Relaxed structures from a DFT study of a Ga vacancy near the interface of SiO2 on the polar faces of GaN

They can include metastable forms and reference structures, such as a clean host or a free molecule. Learned potentials proposed many of the starting structures, and made any amorphous part.

A periodic cell (Ga78H6N75O73Si33, charge +2, net moment 1 μB), relaxed in r2SCAN:
265
Lattice="11.4786 0 0 -0.4415 11.4701 0 0.483 -0.349 25.1699" pbc="T T T"
N 2.27 8.884 0.45
N 8.421 7.231 0.51
N 4.558 11.15 0.618
N 9.338 4.213 0.718
N 0.08 6.518 0.739
N 5.368 8.029 0.719
N 6.201 4.924 0.781
N 3.17 5.782 0.769
N 10.678 9.594 0.827
N 7.687 10.374 0.845
N 1.854 0.497 0.855
N 10.277 1.218 0.907
N 7.154 1.959 0.902
N 0.985 3.507 0.877
N 4.059 2.779 1.004
Ga 10.203 7.769 1.241
Ga 4.037 9.384 1.204
Ga 3.683 0.927 1.336
Ga 7.972 5.466 1.267
Ga 1.831 7.116 1.267
Ga 7.161 8.572 1.32
Ga 0.996 10.128 1.296
Ga 6.729 0.141 1.372
Ga 8.937 2.456 1.429
Ga 11.08 4.767 1.353
Ga 4.944 6.232 1.412
Ga 0.524 1.736 1.49
Ga 5.843 3.218 1.533
Ga 2.72 4.053 1.491
Ga 9.419 10.918 1.481
N 10.194 7.805 3.237
N 4.051 9.354 3.24
N 6.723 0.144 3.343
N 3.645 0.937 3.335
N 11.102 4.739 3.318
N 8.005 5.52 3.273
N 1.831 7.12 3.318
N 7.137 8.556 3.286
N 0.986 10.111 3.284
N 0.547 1.707 3.421
N 8.913 2.453 3.389
N 4.897 6.28 3.391
N 9.385 10.862 3.415
N 5.831 3.217 3.456
N 2.724 4.054 3.454
Ga 0.05 6.545 3.881
Ga 8.456 7.284 3.932
Ga 5.369 8.079 3.928
Ga 2.312 8.888 3.93
Ga 10.706 9.559 3.925
Ga 4.517 11.127 3.944
Ga 1.883 0.421 3.95
Ga 10.251 1.187 4.009
Ga 7.156 1.919 4.006
Ga 4.051 2.719 4.006
Ga 0.947 3.496 3.999
Ga 9.325 4.255 3.95
Ga 6.264 5.021 3.99
Ga 3.11 5.86 4.006
Ga 7.602 10.334 3.958
N -0.125 6.431 5.813
N 1.888 0.383 5.91
N 7.136 1.912 5.949
N 0.968 3.443 5.939
N 9.309 4.221 5.91
N 6.237 5.02 5.948
N 8.439 7.291 5.904
N 5.326 8.071 5.911
N 10.788 9.545 5.885
N 7.624 10.321 5.923
N 4.526 11.11 5.914
N 10.261 1.152 5.963
N 4.052 2.727 5.966
N 3.041 5.92 6.158
Ga 8.903 2.425 6.536
Ga 11.088 4.665 6.529
Ga 10.22 7.813 6.519
Ga 3.969 9.345 6.504
Ga 1.104 10.03 6.498
Ga 9.42 10.805 6.533
Ga 6.741 0.12 6.569
Ga 3.637 0.898 6.551
Ga 0.562 1.633 6.564
Ga 5.842 3.217 6.575
Ga 2.684 3.89 6.635
Ga 8.025 5.51 6.588
Ga 7.133 8.569 6.574
Ga 5.02 6.317 6.661
N 2.099 6.677 6.779
N 2.045 6.771 8.082
N 6.76 0.103 8.527
N 3.644 0.86 8.503
N 0.603 1.628 8.518
N 8.916 2.418 8.463
N 5.847 3.2 8.518
N 2.72 3.93 8.538
N 11.146 4.661 8.462
N 10.261 7.781 8.463
N 7.185 8.537 8.535
N 4.114 9.268 8.497
N 1.021 10.037 8.499
N 9.438 10.777 8.482
N 8.042 5.482 8.55
N 5.033 6.247 8.585
Ga 0.102 6.471 8.916
Ga 10.261 1.138 9.019
Ga 7.166 1.911 9.147
Ga 4.078 2.659 9.1
Ga 9.364 4.179 9.128
Ga 4.551 11.102 9.132
Ga 1.909 0.378 9.229
Ga 0.963 3.403 9.224
Ga 3.316 5.642 9.206
Ga 8.5 7.26 9.194
Ga 5.467 8.015 9.241
Ga 2.374 8.896 9.158
Ga 10.745 9.518 9.194
Ga 7.679 10.316 9.174
Ga 6.305 4.936 9.275
N 0.281 6.499 10.768
N 10.241 1.152 10.889
N 4.003 2.724 10.972
N 7.135 1.923 11.088
N 9.376 4.178 11.057
N 3.245 5.729 11.094
N 2.39 8.754 11.051
N 7.756 10.334 11.115
N 4.54 11.113 11.11
N 0.912 3.392 11.224
N 8.53 7.244 11.155
N 5.495 8.028 11.242
N 10.81 9.457 11.225
N 1.94 0.375 11.268
N 6.238 4.918 11.267
Ga 4.146 9.313 11.539
Ga 11.127 4.819 11.575
Ga 10.38 7.562 11.636
Ga 6.818 0.127 11.718
Ga 0.432 1.527 11.735
Ga 8.935 2.388 11.671
Ga 9.546 10.879 11.685
Ga 3.766 1.013 11.777
Ga 5.739 3.082 11.768
Ga 2.73 3.956 11.816
Ga 8.042 5.425 11.77
Ga 1.912 6.961 11.764
Ga 7.298 8.589 11.904
Ga 1.1 10.011 11.908
Ga 4.944 6.233 11.975
O 10.664 6.062 12.985
O 10.992 0.307 13.175
O 4.907 1.997 13.216
H 2.759 3.939 13.336
H 1.675 6.924 13.265
O 8.946 1.948 13.422
O 6.205 11.226 13.44
O 8.238 5.292 13.546
O 1.573 9.761 13.616
O 7.44 8.887 13.691
O 4.839 6.339 13.781
Si 9.666 5.573 14.215
Si 9.845 0.903 14.256
Si 7.099 10.307 14.418
O 8.53 11.081 14.718
Si 5.007 2.403 14.826
O 6.104 3.62 14.834
O 10.24 4.228 14.868
O 3.208 8.059 14.855
Si 2.442 9.481 14.941
O 3.595 10.632 14.971
Si 3.967 6.652 15.115
O 3.561 2.898 15.336
O 2.852 5.466 15.297
O 9.692 6.809 15.252
O 10.611 1.665 15.449
O 5.497 1.18 15.745
O 1.037 3.46 15.654
O 6.137 10.208 15.727
Si 10.945 3.194 15.901
Si 2.534 4.006 15.93
O 7.419 5.843 15.988
Si 4.782 11.065 16
Si 6.822 4.317 16.127
O 1.556 9.534 16.271
Si 8.571 6.939 16.409
O 4.82 6.785 16.518
O 8.243 8.52 16.608
O 7.952 3.298 16.657
O 10.538 9.882 16.849
O 5.659 4.442 17.255
O 10.389 3.373 17.424
O 2.647 4.116 17.511
Si 0.53 9.588 17.5
Si 9.055 9.644 17.471
O 4.258 10.804 17.503
O 8.135 10.963 17.655
Si 5.308 5.928 17.835
O 9.16 6.469 17.839
Si 8.861 3.205 18.009
O 0.547 8.169 18.302
O 0.97 10.792 18.51
O 6.644 6.424 18.653
O 8.623 1.816 18.779
Si 2.777 4.874 18.915
O 4.102 5.816 18.896
Si 4.913 -0.171 19.035
Si 8.046 0.319 18.965
Si 8.177 5.968 19.033
O 9.389 9.177 18.993
O 6.456 0.288 19.131
O 8.394 4.359 19.055
O 1.491 5.812 19.203
O 4.026 1.163 19.304
Si 1.015 7.306 19.597
Si 1.226 -0.133 20.036
O 2.934 3.668 19.956
O 4.068 10.052 20.02
O 2.29 8.06 20.246
O 1.655 1.413 20.255
Si 3.136 2.108 20.285
Si 9.455 10.097 20.336
O 8.182 11.085 20.314
O 8.631 6.614 20.435
O 10.728 11.083 20.449
O 11.259 7.141 20.661
Si 2.893 9.393 20.936
O 1.714 10.493 21.052
Si 9.785 7.369 21.284
O 9.489 8.954 21.468
O 3.929 2.213 21.692
O 5.317 0.062 22.343
O 3.24 8.949 22.477
Si 4.811 1.504 22.819
O 9.644 6.763 22.818
O 1.094 7.674 23.522
O 5.696 8.976 23.457
O 9.731 2.248 23.639
O 6.033 2.256 23.593
O 4.866 4.462 23.576
O 11.033 4.606 23.572
O 2.282 5.053 23.611
O 1.093 1.222 23.744
O 8.329 4.452 23.668
O 6.937 6.575 23.667
O 7.762 -0.226 23.817
O 4.24 6.919 23.828
O 8.292 8.648 23.823
Si 2.267 8.728 23.764
Ga 5.576 10.723 23.774
O 9.89 10.667 23.836
Ga 0.721 5.929 23.924
Si 8.501 7.06 23.923
O 1.621 10.226 23.883
O 3.684 1.062 23.981
Ga 6.57 4.025 23.977
Ga 10.824 0.914 24.088
Si 9.755 3.789 24.059
Si 3.731 5.399 24.127
Si 5.701 7.564 24.107
Si 8.419 10.181 24.235
Si 2.288 0.309 24.256
H 7.601 1.584 25.045
H 1.51 3.118 25.022
H 11.106 9.367 24.979
H 4.595 2.482 25.156

A periodic cell (Ga78H6N75O73Si33, charge +2, net moment 1 μB), relaxed in r2SCAN:
265
Lattice="11.4786 0 0 -0.4415 11.4701 0 0.483 -0.349 25.1699" pbc="T T T"
N 8.41 7.205 0.505
N 2.257 8.844 0.467
N 4.543 11.111 0.638
N 9.325 4.181 0.717
N 0.056 6.479 0.721
N 5.359 8.006 0.719
N 6.185 4.891 0.775
N 3.162 5.749 0.761
N 1.844 0.451 0.883
N 10.273 1.19 0.923
N 7.14 1.925 0.91
N 0.972 3.475 0.898
N 10.677 9.562 0.854
N 7.68 10.351 0.853
N 4.043 2.74 1.013
Ga 10.193 7.733 1.235
Ga 4.021 9.345 1.232
Ga 7.956 5.436 1.254
Ga 1.804 7.065 1.255
Ga 7.154 8.548 1.315
Ga 0.998 10.081 1.341
Ga 6.715 0.108 1.386
Ga 3.673 0.89 1.362
Ga 8.924 2.423 1.431
Ga 11.063 4.739 1.352
Ga 4.937 6.209 1.403
Ga 0.521 1.7 1.512
Ga 5.827 3.187 1.534
Ga 2.714 4.025 1.494
Ga 9.412 10.889 1.49
N 10.18 7.771 3.245
N 11.075 4.708 3.333
N 7.986 5.492 3.256
N 1.771 7.028 3.294
N 7.14 8.54 3.277
N 4.021 9.3 3.279
N 1.005 10.036 3.342
N 6.703 0.109 3.357
N 3.633 0.904 3.362
N 0.553 1.671 3.446
N 8.898 2.417 3.392
N 4.896 6.269 3.375
N 9.388 10.835 3.424
N 5.814 3.189 3.456
N 2.72 4.033 3.456
Ga 9.29 4.221 3.944
Ga -0.008 6.499 3.919
Ga 8.434 7.253 3.923
Ga 5.384 8.061 3.934
Ga 10.701 9.525 3.939
Ga 1.879 0.362 3.98
Ga 10.248 1.162 4.019
Ga 7.137 1.89 4.009
Ga 4.033 2.695 4.024
Ga 0.944 3.474 4
Ga 6.247 4.995 3.977
Ga 3.114 5.846 3.99
Ga 2.298 8.741 3.952
Ga 7.6 10.314 3.965
Ga 4.495 11.082 3.964
N 1.878 0.303 5.942
N 0.939 3.506 5.932
N 9.294 4.221 5.895
N 6.221 5.007 5.931
N 8.463 7.252 5.884
N 5.449 8.072 5.908
N 10.75 9.466 5.894
N 7.627 10.326 5.925
N 4.496 11.086 5.938
N 10.27 1.138 5.969
N 7.122 1.911 5.95
N 3.998 2.758 5.981
N 3.059 6.096 6.083
N 2.391 8.488 6.092
Ga 8.906 2.423 6.533
Ga 11.055 4.792 6.466
Ga 10.279 7.654 6.45
Ga 9.413 10.784 6.544
Ga 6.74 0.125 6.579
Ga 3.613 0.905 6.579
Ga 0.567 1.657 6.566
Ga 5.814 3.215 6.571
Ga 2.652 4.041 6.61
Ga 8 5.494 6.58
Ga 5.031 6.338 6.623
Ga 7.217 8.559 6.583
Ga 4.19 9.317 6.629
Ga 0.966 10.005 6.629
N 2.312 7.172 6.687
N 2.053 7.091 8.092
N 11.149 4.717 8.41
N 10.288 7.783 8.416
N 6.774 0.136 8.531
N 3.646 0.905 8.519
N 0.616 1.668 8.511
N 8.925 2.444 8.455
N 5.843 3.228 8.509
N 2.716 4.025 8.515
N 8.033 5.502 8.535
N 7.223 8.559 8.538
N 9.453 10.796 8.486
N 5.028 6.292 8.552
N 4.176 9.327 8.565
N 1.026 10.083 8.563
Ga 0.168 6.511 8.879
Ga 10.274 1.165 9.012
Ga 7.172 1.947 9.143
Ga 4.058 2.725 9.085
Ga 9.374 4.214 9.103
Ga 2.387 8.845 9.114
Ga 0.968 3.455 9.184
Ga 3.283 5.753 9.158
Ga 8.533 7.272 9.178
Ga 10.75 9.525 9.203
Ga 7.692 10.344 9.182
Ga 4.564 11.156 9.162
Ga 1.914 0.409 9.25
Ga 6.289 4.969 9.259
Ga 5.505 8.041 9.256
N 0.299 6.534 10.743
N 10.251 1.182 10.882
N 4.002 2.769 10.959
N 9.387 4.211 11.031
N 2.401 8.792 11.038
N 7.142 1.961 11.084
N 3.249 5.787 11.057
N 8.545 7.273 11.14
N 7.763 10.37 11.12
N 4.55 11.158 11.128
N 0.919 3.432 11.189
N 6.24 4.955 11.248
N 5.513 8.061 11.246
N 10.815 9.481 11.226
N 1.947 0.414 11.28
Ga 11.139 4.857 11.546
Ga 4.151 9.349 11.516
Ga 10.395 7.587 11.625
Ga 6.826 0.166 11.726
Ga 0.441 1.568 11.723
Ga 8.945 2.422 11.659
Ga 8.049 5.455 11.746
Ga 9.559 10.908 11.685
Ga 3.769 1.059 11.78
Ga 5.74 3.12 11.752
Ga 2.732 4.012 11.782
Ga 1.922 7.009 11.756
Ga 7.313 8.619 11.902
Ga 1.119 10.037 11.898
Ga 4.946 6.27 11.96
O 10.675 6.085 12.968
O 10.995 0.337 13.169
O 4.901 2.029 13.204
H 2.751 4.016 13.305
H 1.673 6.943 13.254
O 8.953 1.978 13.411
O 6.218 11.275 13.45
O 8.245 5.317 13.522
O 1.559 9.783 13.618
O 7.442 8.922 13.69
O 4.834 6.337 13.768
Si 9.848 0.932 14.248
Si 9.671 5.598 14.196
Si 7.105 10.342 14.419
O 8.537 11.112 14.721
Si 5.001 2.427 14.816
O 6.109 3.635 14.822
O 3.224 8.083 14.829
O 10.236 4.254 14.861
Si 2.441 9.496 14.931
O 3.588 10.653 14.974
Si 3.97 6.671 15.102
O 9.693 6.832 15.235
O 3.557 2.933 15.32
O 2.845 5.498 15.306
O 10.613 1.693 15.443
O 1.034 3.491 15.648
O 5.48 1.205 15.742
O 6.139 10.238 15.726
Si 10.942 3.222 15.894
Si 2.531 4.033 15.927
O 7.426 5.852 15.974
Si 4.777 11.087 15.999
Si 6.824 4.329 16.115
O 1.567 9.52 16.274
Si 8.577 6.95 16.398
O 4.827 6.806 16.503
O 8.247 8.529 16.608
O 7.948 3.305 16.651
O 10.55 9.878 16.856
O 5.658 4.459 17.239
O 10.385 3.394 17.418
O 2.64 4.124 17.51
Si 0.542 9.575 17.502
Si 9.065 9.646 17.474
O 4.264 10.817 17.505
O 8.151 10.969 17.658
Si 5.31 5.945 17.819
O 9.164 6.473 17.827
Si 8.858 3.214 18.002
O 0.553 8.153 18.301
O 0.988 10.772 18.52
O 6.646 6.44 18.637
O 8.624 1.825 18.773
Si 2.789 4.876 18.916
O 4.105 5.83 18.882
Si 4.925 -0.177 19.041
Si 8.058 0.325 18.966
O 8.386 4.368 19.047
Si 8.175 5.977 19.02
O 9.395 9.177 18.997
O 6.469 0.278 19.14
O 1.503 5.806 19.23
O 4.043 1.156 19.323
Si 1.017 7.302 19.604
Si 1.24 -0.134 20.036
O 2.971 3.667 19.953
O 4.079 10.04 20.023
O 1.655 1.42 20.233
Si 3.141 2.104 20.288
O 2.279 8.072 20.258
Si 9.465 10.096 20.339
O 8.203 11.098 20.316
O 8.626 6.62 20.425
O 10.747 11.069 20.459
O 11.255 7.136 20.665
Si 2.899 9.398 20.946
O 1.741 10.519 21.066
Si 9.779 7.366 21.281
O 9.487 8.951 21.472
O 3.9 2.189 21.717
O 5.308 0.037 22.35
O 3.233 8.942 22.49
Si 4.789 1.472 22.832
O 9.634 6.748 22.812
O 1.093 7.639 23.523
O 5.691 8.952 23.453
O 6.005 2.227 23.614
O 9.72 2.211 23.645
O 4.863 4.452 23.553
O 11.017 4.571 23.56
O 2.272 5.021 23.607
O 8.314 4.415 23.664
O 6.928 6.554 23.668
O 7.748 -0.248 23.828
O 1.091 1.194 23.774
O 4.225 6.9 23.831
O 8.281 8.63 23.827
Si 2.257 8.699 23.772
Ga 5.562 10.696 23.784
Ga 0.706 5.893 23.908
Si 8.491 7.043 23.918
O 1.595 10.187 23.903
O 9.883 10.642 23.852
O 3.674 1.011 23.999
Ga 6.554 3.994 23.975
Ga 10.821 0.887 24.102
Si 9.741 3.755 24.054
Si 3.722 5.373 24.118
Si 5.689 7.543 24.106
Si 8.409 10.161 24.243
Si 2.276 0.266 24.28
H 1.492 3.077 25.043
H 11.123 9.342 25.005
H 7.586 1.545 25.053
H 4.581 2.43 25.165

A periodic cell (Ga78H6N75O73Si33, charge +2, net moment 1 μB), relaxed in r2SCAN:
265
Lattice="11.4786 0 0 -0.4415 11.4701 0 0.483 -0.349 25.1699" pbc="T T T"
N 2.299 8.862 0.413
N 8.448 7.204 0.514
N 4.585 11.123 0.614
N 9.367 4.187 0.711
N 3.219 5.728 0.69
N 0.098 6.482 0.685
N 5.401 8.012 0.691
N 6.235 4.886 0.752
N 10.699 9.567 0.831
N 1.879 0.462 0.855
N 10.302 1.194 0.919
N 7.185 1.931 0.915
N 0.999 3.469 0.86
N 7.709 10.357 0.857
N 4.098 2.728 0.98
Ga 1.871 7.068 1.151
Ga 10.24 7.737 1.22
Ga 4.066 9.355 1.189
Ga 3.708 0.887 1.345
Ga 11.11 4.744 1.333
Ga 7.999 5.437 1.26
Ga 7.191 8.55 1.316
Ga 1.021 10.091 1.292
Ga 6.747 0.117 1.386
Ga 8.966 2.436 1.439
Ga 2.752 4.003 1.42
Ga 4.984 6.207 1.353
Ga 0.553 1.699 1.499
Ga 5.869 3.192 1.529
Ga 9.442 10.895 1.489
N 1.89 7.05 3.135
N 10.255 7.775 3.245
N 4.076 9.315 3.232
N 3.664 0.902 3.347
N 11.143 4.736 3.328
N 8.04 5.502 3.27
N 4.956 6.264 3.325
N 7.188 8.534 3.285
N 1.02 10.058 3.285
N 6.734 0.122 3.361
N 0.58 1.671 3.432
N 8.942 2.449 3.406
N 2.751 4.001 3.382
N 9.409 10.846 3.422
N 5.851 3.2 3.452
Ga 0.155 6.538 3.788
Ga 2.33 8.771 3.836
Ga 3.167 5.811 3.857
Ga 8.511 7.262 3.93
Ga 5.414 8.057 3.908
Ga 10.732 9.545 3.932
Ga 1.907 0.363 3.963
Ga 10.276 1.172 4.02
Ga 7.176 1.906 4.012
Ga 4.066 2.694 4.002
Ga 0.986 3.468 3.985
Ga 9.365 4.254 3.959
Ga 6.291 5.006 3.978
Ga 7.625 10.319 3.965
Ga 4.523 11.081 3.958
N 1.896 0.286 5.93
N 0.984 3.43 5.924
N 9.402 4.298 5.924
N 6.226 5.044 5.939
N 2.913 6.047 5.889
N 0.509 6.63 5.854
N 8.58 7.27 5.906
N 5.442 8.054 5.891
N 2.237 8.421 5.89
N 10.739 9.559 5.891
N 7.623 10.324 5.926
N 4.477 11.038 5.936
N 10.276 1.164 5.971
N 7.148 1.925 5.957
N 4.021 2.758 5.966
N 1.878 7.031 6.14
Ga 8.937 2.464 6.539
Ga 9.398 10.825 6.55
Ga 6.727 0.115 6.574
Ga 3.623 0.899 6.569
Ga 0.59 1.62 6.574
Ga 5.829 3.233 6.566
Ga 2.668 4.042 6.587
Ga 11.202 4.717 6.56
Ga 8.033 5.526 6.598
Ga 4.932 6.343 6.603
Ga 10.337 7.82 6.562
Ga 7.223 8.547 6.576
Ga 4.107 9.237 6.606
Ga 0.981 9.992 6.615
N 6.746 0.123 8.524
N 3.634 0.913 8.509
N 0.621 1.651 8.524
N 8.928 2.466 8.461
N 5.833 3.235 8.504
N 2.701 4.079 8.51
N 11.187 4.765 8.478
N 4.93 6.287 8.543
N 10.334 7.773 8.49
N 7.213 8.543 8.534
N 9.444 10.797 8.495
N 8.017 5.513 8.551
N 4.084 9.267 8.551
N 1.048 10.015 8.567
Ga 10.269 1.169 9.022
Ga 0.298 6.561 9.035
Ga 7.158 1.946 9.134
Ga 4.042 2.746 9.076
Ga 9.379 4.24 9.13
Ga 4.52 11.118 9.138
Ga 0.974 3.447 9.217
Ga 8.539 7.272 9.207
Ga 5.471 8.03 9.237
Ga 2.314 8.644 9.2
Ga 10.754 9.536 9.241
Ga 7.676 10.338 9.177
Ga 1.92 0.366 9.254
Ga 6.245 4.984 9.253
Ga 3.17 5.83 9.257
N 10.232 1.181 10.889
N 0.258 6.524 10.892
N 3.977 2.765 10.951
N 7.121 1.957 11.075
N 9.364 4.21 11.056
N 2.379 8.774 11.142
N 7.743 10.366 11.113
N 4.529 11.144 11.107
N 0.897 3.421 11.217
N 6.214 4.959 11.247
N 3.221 5.769 11.159
N 8.523 7.27 11.166
N 5.492 8.053 11.233
N 1.931 0.397 11.288
N 10.793 9.483 11.258
Ga 4.133 9.34 11.529
Ga 11.107 4.841 11.619
Ga 6.801 0.16 11.706
Ga 0.425 1.556 11.735
Ga 8.922 2.417 11.663
Ga 5.717 3.119 11.741
Ga 10.357 7.587 11.699
Ga 9.534 10.909 11.694
Ga 3.754 1.05 11.765
Ga 2.712 3.986 11.826
Ga 8.021 5.451 11.768
Ga 1.897 6.995 11.887
Ga 7.284 8.618 11.898
Ga 1.096 10.033 11.948
Ga 4.931 6.27 11.993
O 10.616 6.058 13.043
O 10.978 0.347 13.178
O 4.883 2.042 13.201
H 2.715 3.915 13.345
O 8.938 1.988 13.419
H 1.644 6.902 13.381
O 6.195 11.274 13.433
O 8.179 5.309 13.55
O 7.426 8.927 13.683
O 1.47 9.773 13.683
O 4.831 6.378 13.801
Si 9.597 5.583 14.248
Si 9.83 0.939 14.257
Si 7.083 10.347 14.408
O 8.512 11.118 14.717
Si 4.97 2.429 14.818
O 6.069 3.641 14.856
O 10.152 4.243 14.925
O 3.186 8.084 14.881
Si 2.404 9.499 14.961
O 3.563 10.649 14.954
Si 3.953 6.68 15.134
O 3.518 2.914 15.331
O 2.844 5.488 15.317
O 9.633 6.831 15.271
O 10.592 1.69 15.46
O 5.457 1.2 15.73
O 0.992 3.517 15.662
O 6.116 10.238 15.713
Si 10.906 3.219 15.926
Si 2.504 4.029 15.936
O 7.387 5.844 16.02
Si 4.752 11.084 15.981
Si 6.786 4.319 16.156
O 1.561 9.558 16.321
Si 8.53 6.95 16.441
O 4.803 6.806 16.542
O 8.201 8.529 16.65
O 7.911 3.297 16.693
O 10.517 9.87 16.851
O 5.622 4.452 17.282
O 10.359 3.374 17.455
O 2.622 4.116 17.519
Si 0.505 9.59 17.518
Si 9.038 9.651 17.489
O 4.238 10.818 17.486
O 8.127 10.976 17.672
Si 5.281 5.941 17.856
O 9.13 6.476 17.866
Si 8.83 3.209 18.038
O 0.527 8.163 18.307
O 0.918 10.792 18.542
O 6.615 6.431 18.682
O 8.597 1.822 18.814
Si 2.756 4.871 18.924
O 4.07 5.827 18.912
Si 4.893 -0.169 19.02
Si 8.027 0.322 18.982
O 9.392 9.196 19.012
O 6.436 0.284 19.134
O 8.364 4.364 19.085
Si 8.148 5.972 19.059
O 1.466 5.803 19.218
O 4.003 1.162 19.294
Si 1 7.303 19.599
O 2.924 3.665 19.966
O 4.049 10.05 20
Si 1.202 -0.131 20.066
O 2.274 8.057 20.248
O 1.643 1.413 20.28
Si 3.126 2.104 20.289
O 8.161 11.086 20.333
Si 9.439 10.105 20.362
O 8.61 6.617 20.46
O 10.71 11.092 20.508
O 11.246 7.144 20.666
Si 2.885 9.391 20.926
O 1.708 10.491 21.064
Si 9.777 7.37 21.292
O 9.469 8.952 21.486
O 3.938 2.194 21.688
O 5.35 0.044 22.324
O 3.255 8.951 22.464
Si 4.822 1.475 22.805
O 9.676 6.752 22.827
O 5.731 8.964 23.425
O 4.926 4.466 23.471
O 11.063 4.553 23.543
O 2.319 5.039 23.548
O 1.121 7.646 23.501
O 6.032 2.225 23.605
O 9.74 2.209 23.646
O 8.358 4.422 23.649
O 6.972 6.556 23.654
Si 2.279 8.714 23.744
O 7.79 -0.242 23.823
O 1.112 1.207 23.756
O 4.275 6.905 23.792
O 8.314 8.627 23.847
Ga 5.604 10.708 23.76
Ga 6.599 3.992 23.95
Ga 0.741 5.892 23.867
Si 8.529 7.04 23.928
O 1.609 10.2 23.877
O 9.916 10.639 23.853
O 3.7 1.015 23.964
Si 9.779 3.754 24.045
Si 3.778 5.372 24.05
Ga 10.846 0.887 24.096
Si 5.734 7.553 24.076
Si 8.441 10.163 24.247
Si 2.302 0.278 24.253
H 1.491 3.057 25.005
H 11.122 9.349 24.983
H 7.64 1.551 25.057
H 4.673 2.399 25.133
